First-principles data

When a (110)-oriented surface of cubic AlCuCo (space group F-43m) (9.7 Å slab) is calculated with DFT (r2SCAN) (remark: doubtful), the workfunction is 4.30 eV.
We ran DFT (PBE) on a (100)-oriented surface of tetragonal CeLaO2Te (space group I4mm) (4.1 Å slab) and found that its workfunction is 2.25 eV.
When a (11-20)-oriented surface of hexagonal WZrC2 (space group P-6m2) (7.6 Å slab) is calculated with DFT (PBEsol), the workfunction is 3.45 eV.
When Se-site As (As(Se)) in a sheet of GaInSSe (1 out of 9) is calculated with DFT (LDA) (remark: doubtful), the workfunction is 5.48 eV.
When a slab cut parallel to the (10-10) plane of Sn2ZnNi (~7 Å thick, outermost Sn replaced by Ge) is calculated with DFT (PBEsol), the workfunction is 4.46 eV.
When a sheet of GeBi2SeTe3 (space group R3m) (2 layers) is calculated with rev-vdW-DF2 (remark: doubtful), the workfunction is 4.99 eV.
When a two-dimensional crystal of 1T-titanium(IV) selenide (3L) is calculated with r²SCAN+D3(BJ)-ATM, the workfunction is 5.51 eV.
We ran DFT (PBE) on a (001)-oriented surface of γ-lithium iron dioxide (4.2 Å slab) (remark: not the ground state) and found that its workfunction is 4.85 eV.
We ran DFT (PBE) on the (111) surface of vacancy-ordered double perovskite Cs2WCl6 (space group Fm-3m) (6.1 Å film) and found that its workfunction is 3.79 eV.
We ran DFT (r2SCAN) on a slab cut parallel to the (001) plane of thorium digermanide (with a thickness of about 10 Å) and found that its workfunction is 3.54 eV.
When a (010)-oriented surface of monoclinic Nb3TaAsP3 (space group Cm) (5.0 Å slab) is calculated with DFT (r2SCAN), the workfunction is 4.65 eV.
We ran DFT (PBEsol) on the (100) surface of In2AlSb3 (space group I-4m2) (6.8 Å film) (remark: doubtful) and found that its workfunction is 4.66 eV.
We ran DFT (PBE) on a (111)-oriented surface of aluminium (11.7 Å slab) and found that its workfunction is 4.10 eV. As measured, it has a work function of 4.3 eV (single crystal, (111) face).
When a (110)-oriented surface of tetragonal PtLaGe (space group I4_1md) (4.5 Å slab) is calculated with DFT (PBEsol), the workfunction is 3.04 eV.
When a slab cut parallel to the (001) plane of scandium(III) nitride (with a thickness of about 11 Å) is calculated with WC, the workfunction is 3.56 eV.
We ran DFT (PBE) on the (010) surface of W4Mo (space group Fmmm) (6.7 Å film) and found that its workfunction is 4.83 eV.
We ran DFT (PBEsol) on a slab cut parallel to the (110) plane of SnHgTi2 (~7 Å thick ({101} of the parent tetragonal lattice)) and found that its workfunction is 4.28 eV.
We ran DFT (PBE) on a (11-20)-oriented surface of hexagonal ScLa3Ge3 (space group P-6m2) (7.0 Å slab) and found that its workfunction is 3.44 eV.
When a (10-10)-oriented surface of rhombohedral TaVC2 (space group R-3m) (4.4 Å slab) is calculated with rev-vdW-DF2, the workfunction is 4.33 eV.
When a (110) film of RuNiAl2 (about 10 Å thick, with Cu for the outermost Al) is calculated with DFT (PBE), the workfunction is 4.90 eV.
When a two-dimensional crystal of PtTiS3Te is calculated with DFT (r2SCAN) (remark: doubtful), the workfunction is 4.45 eV.
We ran DFT (PBE) on a (0001)-oriented surface of hexagonal tungsten silicide (11.1 Å slab) and found that its workfunction is 4.32 eV. In the lab, WSi2 (I4/mmm) shows a work function of 4.7 eV (approximate mid-value of reported values).
When a two-dimensional crystal of NbVS4 is calculated with DFT (PBE), the workfunction is 5.52 eV.
We ran DFT (r2SCAN) on the (10-10) surface of WTiC2 (space group R-3m) (5.3 Å film) and found that its workfunction is 4.45 eV.